Calculated properties

Compound, Symmetry, Theory, Cell volume per atom [Å3/atom]
Ag₂WSe₄, No. 121, r²SCAN+rVV10, 26.6
CoPdSb₂, No. 164, PET-OMat-S (machine-learned potential), 18.9